r2SCAN run on AgNiF₃ [#167] finished: density = 6.16 g/cm³, cohesive energy = 3.86 eV/atom
r2SCAN run on Ba3Mn2As2Te2 [I4/mmm] finished: density = 5.73 g/cm³, cohesive energy = 3.95 eV/atom
r2SCAN+rVV10 run on Rb₃Au₃As₂ [#166] finished: bulk modulus = 26 GPa
r2SCAN run on TbAgIn [#194] finished: density = 9.01 g/cm³, states at Fermi level = 0.642 per eV per atom
HSE06 run on BiMgO₂Br [#99] finished: calculated band gap = 3.4 eV
PBE run on BaRh4P12 [Im-3] finished: volume = 16 Å³ per atom
r2SCAN run on Sr₂ScGaO₅ [#46] finished: density = 4.82 g/cm³, energy above competing phases = -29 meV/atom, cohesive energy = 5.82 eV/atom
r2SCAN+rVV10 run on Na₂Sb₂(C₂O₄)F₆ [#15] finished: density = 3.81 g/cm³, energy above competing phases = 25 meV/atom, cohesive energy = 4.63 eV/atom
r2SCAN run on potassium cyanide [#44] finished: calculated band gap = 6.0 eV
r2SCAN+rVV10 run on Ba₂AsP₅ [#1] finished: density = 4.17 g/cm³, energy above competing phases = 9 meV/atom, cohesive energy = 3.99 eV/atom
r2SCAN+rVV10 run on KBaSb [#189] finished: volume = 40 Å³ per atom
r2SCAN+rVV10 run on FeTa₂Se₆ [#193] finished: density = 7.73 g/cm³, energy above competing phases = 26 meV/atom, cohesive energy = 4.91 eV/atom
HSE06 run on Li3AlP2 [P42/mcm] finished: calculated band gap = 2.2 eV [experiment: Li3AlP2 (orthorhombic, Cmce): band gap = 2.75 eV (approximate value)]
r2SCAN run on Gd₄Mg₂Ni₂Ag [#65] finished: formation energy = -0.2 eV per atom
r2SCAN run on FeThO3F2 [C2/c] finished: volume = 14 Å³ per atom
r2SCAN run on monoclinic double perovskite strontium yttrium niobate finished: density = 5.34 g/cm³, energy above competing phases = -34 meV/atom, cohesive energy = 6.51 eV/atom
r2SCAN run on Ba₂SnTcO₆ [#123] finished: largest atomic moment = 1.52 μB, magnetisation = 0.00 T, lead of parallel spins over the best other order = -343 meV per magnetic atom
r2SCAN run on BaMnSi [#129] finished: largest atomic moment = 3.93 μB, magnetisation = 0.00 T, size of the spin polarisation at Fermi level = 0.0 %, lead of parallel spins over the best other order = -222.9 meV per magnetic atom
r2SCAN run on stannous pyrophosphate [#43] finished: formation energy = -2.0 eV per atom
r2SCAN+U run on Cs₄Tl₃Fe₂F₁₁ [#139] finished: volume = 21 Å³ per atom
r2SCAN+rVV10 run on silicon dichloride [#62] finished: calculated band gap = 2.1 eV
r2SCAN run on CeWFeB₆ [#44] finished: volume = 10 Å³ per atom
HSEsol run on RbNaGa2Te4 [C222] finished: calculated least direct gap = 1.29 eV, density = 4.98 g/cm³, energy above competing phases = 81 meV/atom
r2SCAN+U run on FeVReO₇ [#146] finished: volume = 18 Å³ per atom